DFT results

| compound | space group | case | method | remark | result |
|---|---|---|---|---|---|
| SiO2(101) (α-cristobalite, 4.9 single silanols/nm²) | - | band of the bend of OH bonded to Si (mixed with the Si-O stretch of OH bonded to Si; 6 modes per cell) at the reacting site after the step O-H* + MoOCl4 → O-MoOCl3* + HCl, cell area 1.6 nm² | r2SCAN+rVV10 | such values missed their lab check in r2SCAN+rVV10; the product may have lower forms | ω_harm (lowest mode of the band) 863 cm⁻¹; highest harmonic normal-mode frequency within the band 942 cm⁻¹; vibrational wavenumber (harmonic, probing field normal to the surface) 903 cm⁻¹; ν̃_harm for in-plane polarised light 889 cm⁻¹ |
| otherwise hydrogen-terminated Ge(001) 2x1 surface | - | reaction GeH4(g) → GeH3* + H* (dissociative adsorption) at the two atoms of one dimer (bare Ge and bare Ge), 2.56 nm² surface cell | rev-vdW-DF2//r2SCAN+rVV10 | not checked against measurements | precursor-state adsorption energy before reaction (negative = bound) -0.31 eV; reaction energy ΔE, separated reactants → product -1.45 eV |
| Si(100)-(2×1), with one H on each dimer atom, after replacing 3.4 H per nm² by I | - | 1.18 nm² cell | r2SCAN+rVV10 | from a provisional projection | baseline mean ICOHP per surviving Si–Si back bond, prior to modification, surface Si that goes on to bond 1 added I -5.35 eV; mean ICOHP of the intact Si–Si back bonds after modification, for surface Si bonded to 1 added I -5.31 eV |
| Ir interstitial in a-W2N | - | largest-void insertion with ionic relaxation, mean of the per-site values | RPBE on r2SCAN geometries | the same calculation in r2SCAN missed its lab check; a learned potential made the glass; the glass settled further at some sites; single hops understate the barrier to diffusion | min Em (single hop) 1.66 eV; E_sol at the TS of the minimum-barrier hop (vs. bulk Ir) 1.99 eV |
| ReGe2 (rhenium germanide) | C2/m | crystal structure from r²SCAN, cell edges b, c, a in order of increasing length | r2SCAN + Boltzmann transport with a constant mean free path | not checked against measurements | transverse orbital magnetoresistance Δρ/ρ at Bλ = 100 T nm (averaged over three axes) 2.4 %; transverse orbital magnetoresistance Δρ/ρ at Bλ = 1000 T nm (averaged over three axes) 68 %; longitudinal orbital magnetoresistance Δρ/ρ at Bℓ = 100 T nm, averaged over three axes 0.88 %; longitudinal orbital magnetoresistance Δρ/ρ at Bℓ = 1000 T nm, averaged over three axes 16 % |
| amorphous Si3N4 | - | reaction Si-N + NH3 → Si-NH2 + H-N of one molecule with one Si-N bond, mean over 3 typical bonds | r2SCAN on r2SCAN+rVV10 geometries | the same calculation in r2SCAN+rVV10 missed its lab check on reaction energies; a learned potential made the glass; many such bonds gave no path; at some sites the attacked bond doesn't fully break | energy of reaction from the separated gas molecule and glass, negative when energetically favored 2.15 eV |
| gaseous Y(NHMe)2 | - | name: bis(methylamido)yttrium | ωB97M-V//ωB97X-D3(BJ) | not checked against measurements | adiabatic EA 0.76 eV |
| ABC-type thermal ALD of Ru on Ru(0001) with CpRu(CO)2Et (A), O2 (B) and CH3OH (C) | - | doses: 10 Pa for 2 s then 100 Pa for 10 s then 100 Pa for 10 s, with 5 s purges | a mean-field microkinetic model on rev-vdW-DF2 (worse than guessing on published processes) | this model missed its lab check; the model has no sink for the precursor's carbon, so any that stays limits growth; rests on which adsorbates are assumed to crowd each other; the precursor may go on decomposing, so the real window may end far lower; the film may be impure | minimum ALD-window substrate temperature (50–400 °C scanned) 225 °C |
| InGaZnO4 in the amorphous phase | - | In atom (with a share of the trapped electrons; neighbours O at 2.12, 2.14 and 2.17 Å; nearest metal Zn at 2.62 Å; 2.55 Å from the defect) at interstitial H (charge -1; as a hydroxyl; nearest metals In at 2.6 Å, Zn at 2.6 Å, Ga at 2.7 Å, Ga at 2.8 Å and In at 3.0 Å) | DFT-r2SCAN | a learned potential made the glass; metals trap two of the electrons, and in HSE06 such forms are almost never as stable as charge +1; includes a lasting rearrangement of the glass | increase in s-electron count within the atomic sphere relative to the same atom without the defect 0.19 |
| H2 adsorbed on bare Si0.5Ge0.5(100), with buckled dimers (p(2×2)) | - | coverage 0.82 per nm², intact | RPBE-D3//r2SCAN+rVV10 | the same calculation in r2SCAN+rVV10 missed its lab check; one random arrangement of the alloy | binding energy to the surface (negative if bound) -0.08 eV |
| Ir | Fm-3m | Ir interstitial at the 60° 1/2⟨110⟩ dislocation, slip vector 1/2⟨110⟩ on (111), line sense along ⟨110⟩, one defect per 8.1 Å of dislocation length | DFT-PBEsol | the same calculation in r2SCAN missed its lab check in other metals; may not be converged with the cell's size | Eb to the dislocation, positive if attractive 7.60 eV |
| CdSe (cadmium selenide) | P6_3mc | Mn replacing Cd at the I2 fault, (0001) plane,, net charge 0 e | DFT-r2SCAN | not checked against measurements | segregation energy at the site closest to the fault plane (negative = bound) 0.003 eV; minimum segregation energy among sites near the fault, negative if attractive 0.001 eV; change in fault energy per 1% of sites, estimated for a dilute random solid solution 0.0 mJ/m² |
| amorphous TiO2 with 4.1 OH per nm² | - | tetrakis(dimethylamido)titanium adsorbed on a full inhibitor layer of acetic acid (bound by AcOH + OH* → C2H3O2* + H2O; 4.1 per nm²), less one molecule per cell,, 1.46 nm² cell | HSE06-D3(BJ)//r2SCAN+rVV10 | not checked against measurements; one patch of a glass that a learned potential made | molecular adsorption energy (negative if bound) -1.02 eV |
| amorphous Si3N4 with 4.3 NH2/nm² and 4.3 NH/nm² vs amorphous SiO2 with 4.1 OH/nm² | - | initial uptake of MoCl5 after the inhibitor acetylacetone (enol) (100 Pa; a full layer wherever it stays), partial pressure of the precursor: 10 Pa | transition-state theory on r2SCAN+rVV10 (no better than guessing on published processes) | this method missed its lab check on sticking probabilities; first steps on ideal surfaces, not a film's selectivity; one patch of a glass that a learned potential made; the slab has a lower form; this approach missed its lab check on selectivity; uptake on Si3N4 may be too high; uptake on SiO2 may be too low | log10(R_Si3N4/R_SiO2) for uptake at 250 °C 1.0; log10(R_Si3N4/R_SiO2) for uptake at 400 °C 1.7 |
| tungstenite (WS2) | P6_3/mmc | Ba_{W} center | DD-RSH-CAM | not converged with the cell's size | E(0/-) - E_VBM 0.39 eV; E_CBM - E(0/-) 1.23 eV; E(-/2-) - E_VBM 1.20 eV; E_CBM - E(-/2-) 0.41 eV |
| reaction SbH2(SiH3)(g) + e⁻ → SbH(SiH3)⁻(g) + H(g) | - | - | PBE0-D3(BJ)//ωB97X-D3(BJ) | not checked against measurements | thermochemical onset at 0 K 0.99 eV |
| MnP-type RhSi(011) slab with one B-for-Si substitution 4.2 Å from its Si-terminated surface | - | axis convention b < a < c | BEEF-vdW on rescaled rev-vdW-DF2 geometries | the same calculation in rev-vdW-DF2 missed its lab check on pure metals | substitution energy of B for Si (B referenced to gas-phase BH3 minus 3/2 H2, Si to solid Si) 0.99 eV |
| clean tungsten (110) surface | - | reaction Ru(EtCp)2 → C14H17Ru* + H* (by C-H scission; Ru(EtCp)2 = bis(ethylcyclopentadienyl)ruthenium) at a full inhibitor layer of butylphosphonic acid (bound by BuPO3H2 → PC4H10O3* + ½ H2; 5.4 per nm²), less one molecule per cell,, 1.48 nm² supercell | r2SCAN+rVV10 | not checked against measurements; the reference layer relaxed to a lower form | ΔEr for forming the adsorbed products from the non-interacting reactants 0.85 eV |
| CH3C on Rh(211) | - | surface cell area 1.07 nm² | rev-vdW-DF2 | the surface itself rearranges; a forced packing, past saturation | work function of the adsorbate-covered surface at 13.1 per nm² 2.76 eV; mean net charge per adsorbate from Bader analysis, coverage 13.1 per nm² -0.28 e |
| Hf–O bond breaking mediated by two HF in the HfO2 model compound Hf(OH)3-OHf(OH)3 in water | - | 3 additional explicit water molecules, 1 M preassociated etchant, incoming ligand binds to the metal first | LC-ωPBE-D3(BJ)/SMD//B3LYP-D4 | this method missed its lab check; the metal has fewer neighbors than in many solids, so may react far more easily than its film; the metal may hold too few waters; ωB97M-V's barriers on metals are below measured ones; forms with a further bridge, which can be much lower, were left out | free energy of activation ΔG_act (25 °C, max. rise from reactants or any prior minimum) 60.9 kJ mol⁻¹; log10 of the Eyring rate constant per bond (s⁻¹) at 25 °C and 1 M preassociated etchant 2.1 |
| amorphous In-Ga oxide (In:Ga = 3:1) | - | In atom (bonded to 5 O; 3.42 Å from the defect) at interstitial H (charge -1; as a hydroxyl; nearest metals In at 2.6 Å, In at 2.6 Å, In at 3.2 Å, Ga at 3.2 Å and In at 3.3 Å) | DFT-r2SCAN | not checked against measurements; a learned potential made the glass; it may ionize in a larger cell; metals trap two of the electrons, and in HSE06 such forms are almost never as stable as charge +1; without the cell's charged background, about 0.2 eV higher per unit of positive charge; with the core hole its sign may differ | initial-state ΔBE(In 1s) vs. the In mean in the defect-free film 0.16 eV; change in the atom's initial-state In 1s binding energy on introducing the defect 0.00 eV |
| gas-phase dissociation GeCl3(OPh) → GeCl3 + OPh | - | - | PBE0-D3(BJ)//ωB97X-D3(BJ) | not checked against measurements | dissociation energy at 0 K 2.67 eV |
| the gas-phase reaction SiCp(OMe)3 → SiCp(OMe)2 + OMe | - | - | PBE0-D3(BJ) | - | Si-O bond length to the leaving ligand in the reactant 1.630 Å; sum of Wiberg-Mayer bond orders to the leaving ligand 0.78; inverse compliance constant of the breaking bond 478 N/m; sum of Bader atomic charges over the leaving ligand in the reactant -0.82 e; vertical bond dissociation energy, electronic energy only 507 kJ mol⁻¹ |
| Ru_3/RuAl(110) (clean surface) | - | most stable structure located, not reacted with the substrate | RPBE | the same calculation in r2SCAN+rVV10 missed its lab check | energy gain per atom on clustering of isolated adatoms (positive if clustering is favourable) 0.28 eV; detachment energy of one atom to an isolated adatom 0.40 eV; formation energy per metal atom (reference: bulk metal) 1.14 eV; mean adsorption energy per atom relative to free atoms (positive = exothermic) 4.84 eV |
| zinc-blende AlP | - | Si_{P} center, 1E20 defects/cc, defect charge -1, free-carrier scattering off | HSE06 (partly with r2SCAN force constants) + T-matrix and Boltzmann transport | the same calculation in r2SCAN missed its lab check on dopants that give free carriers; the defect's scattering is probably a little low; the change in the bonds probably reaches beyond the atoms calculated | lattice thermal conductivity κL at 200 K 151 W/m·K; lattice thermal conductivity κL at 400 K 64.6 W/m·K; lattice thermal conductivity κL at 600 K 40.8 W/m·K |
| rutile MgF2 | P42/mnm | interstitial Si | DD-RSH-CAM | a lower state may be missing; a charge may not be stable; this method missed its lab check on levels | emission linewidth at room temperature for hole capture by the +1 charge state 1.11 eV |
| reaction Mo(CH2CHCH2)Cp(CO)* → Mo(CH2CHCH2)(Cp)* + CO* on Mo(321) | - | - | harmonic transition-state theory on RPBE//rev-vdW-DF2 | the barrier may be too low, as DFT didn't follow the whole path | base-10 logarithm of the forward reaction rate constant in s⁻¹ at 200 °C 6.2; base-10 logarithm of the forward reaction rate constant in s⁻¹ at 300 °C 7.4; base-10 logarithm of the forward reaction rate constant in s⁻¹ at 400 °C 8.3; log10 of the backward rate constant in site⁻¹ s⁻¹ at 300 °C and unit coverages 7.7 |
| first transition state in the aqueous cleavage of the Si-N bond of Si(NHSiH3)(OH)2-NHSiH3 (a cluster model of silicon nitride) by HF with H3O⁺ | - | 3 further explicit waters, etchant at 1 mol/L, its parts already together, associative path; at this point: Si-F forms | B3LYP-D4/C-PCM | - | Si–N_LG distance (LG: leaving group) 1.693 Å; unsigned wavenumber of the imaginary mode 97 cm⁻¹; silicon–fluorine separation along the forming bond 2.554 Å; angle θ between the incipient bond and the bond to the leaving group (LG) 79 deg |
| gas-phase dissociation C2F5CH=CH2⁺ → CF3CFCHCH2 + F⁺ | - | parent molecule: 3,3,4,4,4-pentafluoro-1-butene | ωB97M-V//ωB97X-D3(BJ) | not checked against measurements | ΔE of dissociation at 0 K 11.04 eV |
| amorphous 3:1:1 indium-gallium-zinc oxide | - | Zn atom (bonded to 4 O; 2.78 Å from the defect) (the lower in coupling of 2 such) at an O vacancy holding two H (charge 0; as two H on metals; the missing O was bonded to 1 In and 3 Zn; nearest metals Zn at 1.9 Å, Zn at 2.1 Å, In at 2.1 Å, Zn at 2.8 Å and Zn at 3.3 Å) | HSE06 on r2SCAN geometries | such values missed their lab check; a learned potential made the glass | ⁶⁷Zn quadrupole coupling C_Q (eQV_zz/h) -16.1 MHz |
| an N dangling bond (backed by two Si) near the interface of Si3N4 on the polar faces of Al0.25Ga0.75N | - | 5.5 Å into the amorphous Si3N4 from interface 1, the metal face, (0001), of Al0.25Ga0.75N against Si3N4, total charge 0, reaction: N• + H2 → N-H + H | DFT-r2SCAN | one path at one site in one model; the released atom ends up bonded, not free; the start is hardly a minimum; not checked against measurements | forward activation energy 0.03 eV; energy of the final state relative to the initial state -1.05 eV |
| isolated neutral S–Ga diatomic system | - | lowest-energy state found, with respect to the isolated atoms | scalar-relativistic MP2 | not checked against measurements | interaction energy at a separation of 1.1 Å 45.20 eV; interaction energy at a separation of 1.2 Å 28.34 eV; interaction energy at a separation of 1.3 Å 16.81 eV; interaction energy at a separation of 1.4 Å 8.991 eV; interaction energy at a separation of 1.5 Å 3.799 eV; interaction energy at a separation of 1.6 Å 0.454 eV |